1. subsurface interstitial O under the Cu(111) surface, 2.0 O atoms/nm², most stable site up to 2.15 Å deep: rev-vdW-DF2 (remark: this method missed its lab check on pure metals) absorption energy E<sub>abs</sub> (O from gaseous H<sub>2</sub>O minus H<sub>2</sub>, negative values exothermic) 2.06 eV, energy with respect to surface-adsorbed O 1.39 eV
2. yttrium-doped GaN, hexagonal BN-like polymorph with planarity enforced, 33.3% cation-site doping, in-plane lattice fixed to that of wurtzite (0001) at +3% biaxial strain, one Ga<sub>32</sub>Y<sub>16</sub>N<sub>48</sub> special quasirandom structure: DFT-LDA (remark: not checked against measurements) cell length a 3.468 Å, c-axis length 4.803 Å
3. silanol-terminated SiO<sub>2</sub>(101) in the α-cristobalite structure, α<sub>OH</sub> = 4.9 OH/nm² (single silanols only), reaction O-Si(nPr)(OMe)2* + H → O-Si(OMe)2* + C3H8 (ligand's removal by a hydrogen atom; following O-H* + Si(nPr)(OMe)3 → O-Si(nPr)(OMe)2* + MeOH; the grafted Si is bonded to one O of the surface), 1.63 nm² slab cell: HSE06-D3(BJ)//r²SCAN+rVV10 (remark: not checked against measurements) adsorption energy before reaction, E(adsorbed) − E(separated) -0.01 eV, overall reaction energy, from separated reactants to separated products -0.30 eV, reaction energy ΔE, separated reactants → adsorbed products (before desorption) -0.63 eV, E<sub>des</sub> of the gaseous product 0.33 eV
4. the gas-phase dissociation ZrCpCl2 → ZrCpCl + Cl: r²SCAN-D4//ωB97X-D3(BJ) (remark: not checked against measurements) 0 K bond dissociation energy 5.11 eV